DFT results

1. Li(NH3)I (Cmc21): BSE on r2SCAN lithium K-edge XANES linear dichroic signal 6.74 Mb, Bethe-Salpeter exciton binding energy Eb of the first Li 1s absorption peak 1.0 eV
2. LiMg2Bi (Fm-3m): DFT-r2SCAN ρ_calc 4.52 g/cm³, decomposition energy ΔEd (compound minus competing phases) 301 meV/atom, crystal binding energy relative to isolated atoms 1.92 eV atom⁻¹, DOS at the Fermi level 0.32 per eV per atom
3. KNa2B3O6 (P21/c): DFT-r2SCAN optical permittivity ε_opt 2.34, frequency of the lowest-lying optical mode 49 cm^-1, maximum phonon frequency ω_max at Γ (with NAC) 1573 cm^-1, Pekar factor 1/ε∞ − 1/ε_0 0.286
4. Lu3SbO6 (R3), gap: G0W0: the Bethe-Salpeter equation (on r2SCAN's bands) Bethe-Salpeter binding energy Eb of the first singlet exciton 0.399 eV, first bright exciton energy above S1 0.000 meV, total oscillator strength density of the lowest-lying bright exciton 0.73 per nm³, f_osc (first bright exciton, optimal polarization) 2.2 per nm³, exciton singlet–triplet splitting 356.7 meV
5. PbMgSe2 (P3m1): r2SCAN+rVV10 frequency of the lowest-lying optical mode 46 cm^-1, maximum phonon frequency ω_max at Γ (with NAC) 329 cm^-1, combined spectral width of the hyperbolic regions 123 cm^-1
6. PdPtP4 (P21/c): DFT-r2SCAN ρ_calc 7.50 g/cm³, decomposition energy ΔEd (compound minus competing phases) 31 meV/atom, crystal binding energy relative to isolated atoms 4.50 eV atom⁻¹
7. KLi3Nb4O12 (R3): DFT-HSE06 calculated Eg (direct) 4.45 eV
8. LiCrTe2 (P-3m1): r2SCAN+rVV10, averaged at 300 K mean hole effective mass mh* 0.56 m0